Formula  Space group  Case  Functional  Remark  Result
Bi substituting for Al at the Σ9 (221)[1-10] symmetric tilt grain boundary in fcc Al  -  one Bi atom per 0.48 nm² of boundary, pulled along its normal at 0 K with the lateral lattice held, 80-site bicrystal 5.6 Å across at its narrowest with boundaries 14 Å apart, strain counted from the clean bicrystal's length  r²SCAN  -  length of the most elongated Al–Al bond at 0% strain 2.82 Å; largest void radius r_void to the nearest atomic center at ε = 0% 2.2 Å
Σ5 (210)[001] symmetric tilt grain boundary in L12 Al3Sc  -  pulled along its normal at 0 K with the lateral lattice held, 56-site bicrystal 4.1 Å across at its narrowest with boundaries 13 Å apart, 450 eV cutoff, strain counted from the clean bicrystal's length  r²SCAN  -  d(Al–Al) of the most-stretched pair at the stress maximum 3.31 Å; radius of the largest void at peak stress, measured to the nearest nucleus 2.6 Å; largest in-plane relative displacement of adjacent atoms at the maximum stress 0.3 Å
tetragonal intermetallic CuAl2  I4/mcm, no. 140  C16 structure, in shear on (110) along [001], other stresses relaxed  r²SCAN  the structure may change to another form before the highest stress; past the first instability in r2SCAN  length of the most stretched Al–Al bond at 25.4% shear strain 3.139 Å; length of the most stretched Al–Al bond at 26.2% shear strain 3.165 Å; length of the most stretched Al–Al bond at 28% shear strain 3.213 Å; length of the most stretched Al–Al bond at 31.5% shear strain 3.330 Å; length of the most stretched Al–Al bond at 35% shear strain 3.489 Å; length of the most stretched Al–Al bond at 36.8% shear strain 3.581 Å